{"formula": "Al3RhY4", "sg": "Pmm2", "xc": "r2SCAN meta-GGA", "product of resistivity and electron mean free path along the least favourable axis [×10⁻¹⁶ Ω m²]": 63.5, "current spin polarization [%]": 5}
{"formula": "KNa2PS4", "sg": "I-42m", "xc": "r2SCAN+rVV10", "formation energy [eV per atom]": -1.09}
{"formula": "Mg2NiSi", "sg": "P63/mmc", "xc": "r2SCAN meta-GGA", "interband part of Im ε(ω) at a photon energy of 3 eV": 20, "interband part of Im ε(ω) at a photon energy of 5 eV": 7.7}
{"formula": "K5TiCl8", "sg": "Cmmm", "xc": "r2SCAN+U+rVV10", "μ_0M_s [T]": 0.025}
{"formula": "Tc2PdTlO8", "sg": "P-1", "xc": "r2SCAN shifted to the HSE06 gap", "principal refractive index at 589 nm approximately along b*": 2.57, "real part of the refractive index at 589 nm with the electric field 6° off the a axis": 2.43, "index of refraction at 589 nm for light polarized 8° from the c-axis": 2.61}
{"formula": "Li2RuO3", "sg": "C2/m", "xc": "r2SCAN meta-GGA", "g(EF) [per eV per atom]": 0.024}
{"formula": "Sc6AsSe3S2", "sg": "C2/m", "xc": "r2SCAN meta-GGA", "CIE L*": 58, "CIELAB a* (+ red, − green)": 23, "CIE b*": 15, "CIELAB chroma C*": 28}
{"formula": "ZrF4·3H2O", "sg": "P2_1/c", "xc": "r2SCAN+rVV10", "Zr 4d orbital occupancy per atom": 1.5, "occupied Zr 4d band center relative to the valence band maximum [eV]": -3.48, "O 2p orbital occupancy per atom": 5.0, "occupied O 2p band center relative to the valence band maximum [eV]": -2.66, "H 1s orbital occupancy per atom": 0.3, "occupied H 1s band center relative to the valence band maximum [eV]": -5.72}
{"formula": "AlPt3V12", "sg": "Pmmm", "xc": "r2SCAN meta-GGA", "mean atoms-in-molecules (AIM) charge on V [e]": 0.60, "mean atoms-in-molecules (AIM) charge on Pt [e]": -2.31, "mean atoms-in-molecules (AIM) charge on Al [e]": -0.25}
{"formula": "CdPbGeO5", "sg": "C2/c", "xc": "r2SCAN meta-GGA", "conduction-band density-of-states effective mass [mₑ]": 0.24, "Nc at room temperature [cm⁻³]": 2.9e+18, "energy difference between the first and second conduction bands [eV]": 3.12, "effective mass of holes [mₑ]": 4.7, "hole density-of-states effective mass [mₑ]": 9.0, "VB effective density of states at room temperature [cm⁻³]": 6.8e+20}
{"formula": "Rb", "sg": "Fm-3m", "xc": "r2SCAN meta-GGA", "formation energy [eV per atom]": 0.00}
{"formula": "Al3Mg6Ba", "sg": "P2_1/c", "xc": "r2SCAN meta-GGA", "dNN(Al–Al) [angstrom]": 2.65, "closest Mg–Al contact distance [angstrom]": 2.86, "closest Ba–Al contact distance [angstrom]": 3.43}